{"compound": "H_i near the a-Al2O3/a-In3GaZn2O8 interface", "system": "5.8 Å from interface 1 in a-Al2O3, bonded to 1 O for q = +1 and to 2 Al for q = -1", "method": "HSE06", "remark": "one site in one model; a metastable level; its depth differs with its charge; this method missed its lab check; includes rebonding", "offset ΔQ of the potential energy minima in the configuration coordinate diagram, 0/-1 [amu^½ Å]": 7.2}
{"compound": "α-quartz SiO2", "system": "substitutional Re on the Si site, total spin moment of 1 μB in the 0 charge state and 2 μB in the -1 charge state, with a metastable structure in the -1 charge state", "method": "HSE06", "generalized coordinate change ΔQ, charge states 0/-1 [amu^½ Å]": 3.06, "maximum displacement of any atom between the q = 0 and q = -1 geometries [Å]": 0.33}
{"compound": "diamond cubic Si", "space_group": "Fd-3m", "system": "interstitial Y, net spin 0 μB at charge +3 and 1 μB at charge +2", "method": "r²SCAN", "generalized coordinate change ΔQ, charge states +3/+2 [amu^½ Å]": 0.76, "maximum displacement of any atom between the q = +3 and q = +2 geometries [Å]": 0.04}
{"compound": "beta-Si3N4", "system": "nitrogen–silicon divacancy (Vac_N–Vac_Si), N site with Si coordination number 3 and average bond distance 1.74 Å, supercell moment 0 μB for charge -1, 1 μB for charge -2, metastable atomic arrangement for charge -2", "method": "HSE06", "remark": "one charge is never the lowest (negative U)", "generalized coordinate change ΔQ, charge states -1/-2 [amu^½ Å]": 4.17, "maximum displacement of any atom between the q = -1 and q = -2 geometries [Å]": 0.93}